disilicon dinitride oxide in Cmc21, orthorhombic, Au_i, optimal growth conditions for doping, Au at 0 eV on a chemical-potential scale where the pure element is 0 | r²SCAN with HSE06 band edges (remark: a lower state may be missing; the defect may not keep this charge in a larger cell; an unsure finite-size correction; not checked against measurements) | formation energy with Fermi level at valence band top (charge +3) 1.55 eV
hafnium zirconate in P-1, triclinic, B_Hf, ordered alloy phase, chemical potential of boron set to 0 eV and of hafnium to 0 eV, measured from their elemental values | r²SCAN with HSE06 band edges + a polaron self-interaction correction (remark: not checked against measurements) | formation energy with Fermi level at valence band top (charge 0) 7.28 eV
ZnInGaO4 in R3m, interstitial Fe, in the growth that favours it most, with chemical potentials relative to the elements of 0 eV for Fe | r²SCAN with HSE06 band edges (remark: a lower state may be missing; an unsure finite-size correction; not checked against measurements) | formation energy with Fermi level at valence band top (charge +4) -4.83 eV
zirconium(IV) silicate in I41/amd, tetragonal, In_Zr, under the most favourable growth conditions for the dopant, Δμ_In = -2.98 eV and Δμ_Zr = -9.17 eV relative to the elemental phases | r²SCAN with HSE06 band edges + a polaron self-interaction correction (remark: not checked against measurements) | formation energy with Fermi level at valence band top (charge 0) 2.52 eV
romarchite (tin(II) oxide), Hf_Sn, under the most favourable growth conditions for the dopant, Δμ_Hf = -5.73 eV and Δμ_Sn = 0 eV relative to the elemental phases | r²SCAN+rVV10 with HSE06 band edges (remark: an unsure finite-size correction; not checked against measurements) | formation energy with Fermi level at valence band top (charge +1) 3.12 eV | formation energy with Fermi level in mid gap 3.25 eV
2H-WSe2 in P63/mmc, Ba on W's site, in the growth that favours it most, with chemical potentials relative to the elements of -4.64 eV for Ba and -1.56 eV for W | r²SCAN+rVV10 with HSE06 band edges (remark: the defect may not keep this charge in a larger cell; not checked against measurements) | formation energy with Fermi level at valence band top (charge +2) 8.27 eV
tetragonal PbTiO3 in P4mm, P on O's site, on the 1b site with 1 Ti neighbours at a mean 1.76 Å, in the growth that favours it most, with chemical potentials relative to the elements of -2.64 eV for P and -2.69 eV for O | r²SCAN with HSE06 band edges (remark: an unsure finite-size correction; a lower state may be missing; not checked against measurements) | formation energy with Fermi level at valence band top (charge +7) -5.55 eV | formation energy with Fermi level in mid gap 5.15 eV
carbon in Fd-3m, cubic, Mn_i, optimal growth conditions for doping, Mn at -0.31 eV on a chemical-potential scale where the pure element is 0 | r²SCAN with HSE06 band edges (remark: a lower state may be missing; not checked against measurements) | formation energy with Fermi level at valence band top (charge +1) 13.35 eV | formation energy with Fermi level at valence band top (charge 0) 15.27 eV | formation energy with Fermi level at valence band top (charge -1) 18.76 eV | formation energy with Fermi level at valence band top (charge -2) 23.90 eV | formation energy with Fermi level in mid gap 15.27 eV
anatase (titanium(IV) oxide), Al_i, optimal growth conditions for doping, Al at -2.28 eV on a chemical-potential scale where the pure element is 0 | r²SCAN with HSE06 band edges (remark: a lower state may be missing; not checked against measurements) | formation energy with Fermi level at valence band top (charge +3) -10.11 eV | formation energy with Fermi level in mid gap -4.66 eV
α-aluminum(III) oxide in R-3c, rhombohedral, Cr_Al, under the most favourable growth conditions for the dopant, Δμ_Cr = 0 eV and Δμ_Al = -2.13 eV relative to the elemental phases | r²SCAN with HSE06 band edges (remark: not checked against measurements) | formation energy with Fermi level at valence band top (charge +2) -2.56 eV | formation energy with Fermi level at valence band top (charge +1) -1.70 eV | formation energy with Fermi level at valence band top (charge 0) 0.27 eV | formation energy with Fermi level at valence band top (charge -1) 6.65 eV | formation energy with Fermi level at valence band top (charge -2) 14.50 eV | formation energy with Fermi level in mid gap 0.27 eV
Al7BN8 in Cm, interstitial Cl, an ordered alloy, in the growth that favours it most, with chemical potentials relative to the elements of -1.63 eV for Cl | r²SCAN with HSE06 band edges (remark: a lower state may be missing; the host itself is unstable; the chemical potentials are unsure; not checked against measurements) | formation energy with Fermi level at valence band top (charge -1) 8.03 eV
wurtzite BeO in P63mc, interstitial H, in the growth that favours it most, with chemical potentials relative to the elements of -0.71 eV for H | r²SCAN with HSE06 band edges (remark: not checked against measurements) | formation energy with Fermi level at valence band top (charge +1) -1.29 eV | formation energy with Fermi level at valence band top (charge 0) 4.86 eV | formation energy with Fermi level at valence band top (charge -1) 9.79 eV | formation energy with Fermi level in mid gap 3.50 eV
bixbyite diindium trioxide, B_O, under the most favourable growth conditions for the dopant, Δμ_B = -2.19 eV and Δμ_O = -3.07 eV relative to the elemental phases | r²SCAN with HSE06 band edges (remark: not checked against measurements) | formation energy with Fermi level at valence band top (charge +3) -5.14 eV
zinc-blende GeSi, Au_Si, under the most favourable growth conditions for the dopant, Δμ_Au = -0.02 eV and Δμ_Si = 0 eV relative to the elemental phases | r²SCAN with HSE06 band edges (remark: not checked against measurements) | formation energy with Fermi level at valence band top (charge 0) 1.63 eV | formation energy with Fermi level at valence band top (charge -1) 2.30 eV | formation energy with Fermi level at valence band top (charge -3) 5.37 eV | formation energy with Fermi level in mid gap 1.63 eV
GeSi3 in P-4m2, tetragonal, Cu_Si, ordered alloy, 2g site coordinated by 2 Si and 2 Ge (mean distance 2.38 Å), growth conditions minimizing the formation energy, μ_Cu = -0.1 eV and μ_Si = 0 eV referenced to the elemental phases | r²SCAN with HSE06 band edges (remark: the defect may not keep this charge in a larger cell; an unsure finite-size correction; not checked against measurements) | formation energy with Fermi level at valence band top (charge -3) 5.50 eV
zinc-blende GaAs in F-43m, interstitial Ag, in the growth that favours it most, with chemical potentials relative to the elements of 0 eV for Ag | r²SCAN with HSE06 band edges + a hydrogenic model with r²SCAN's band mass (remark: a lower state may be missing; not checked against measurements) | formation energy with Fermi level at valence band top (charge 0) 2.82 eV